Task: estimate the DFT (r2SCAN) result for ordered W1.5Mo0.5Si in Fmm2, orthorhombic (+1% uniaxial strain along [100]).
Answer: lattice constant a 4.952 Å, lattice constant b 8.383 Å, lattice constant c 8.389 Å, density 13.42 g/cm³, mean distance to the nearest neighbour 2.524 Å and shortest distance from W to its first shell of neighbours 2.549 Å

Task: estimate the WC result for NaSnBi in P63mc (on the lattice of NaSnSb).
Answer: density of states within about 0.2 eV of the Fermi level 0.126 states/eV per atom

Task: estimate the BEEF-vdW result for Ti6NiBi2 in P-62m, hexagonal.
Answer: formation energy -0.15 eV per atom

Q: What does DFT (r2SCAN) give for antiperovskite Ba3SnO in Pm-3m, cubic (at 2 GPa)?
A: The calculated band gap is 0.00 eV.

Task: estimate the vdW-DF3-opt1 result for In3BiTe2 in I4/mmm, tetragonal.
Answer: density of states within about 0.2 eV of the Fermi level 0.395 states/eV per atom

Task: estimate the HSE06+D3(BJ) result for C2N4O4Se3 in C2/c, monoclinic.
Answer: calculated band gap 1.85 eV

Task: estimate the DFT (r2SCAN) result for MoCr4In in F-43m, cubic.
Answer: density of states within about 0.2 eV of the Fermi level 0.591 states/eV per atom, shear modulus (Hill average) 99.80 GPa, Young's modulus (Hill average) 261.5 GPa, elastic constant C11 346.7 GPa, elastic constant C12 170.8 GPa and elastic constant C44 108.6 GPa

Q: What does DFT (LDA) give for cubic CaSiO3 perovskite in Pm-3m (-2.25% biaxial strain in the (001) plane, other dimensions held)?
A: The calculated band gap is 4.52 eV.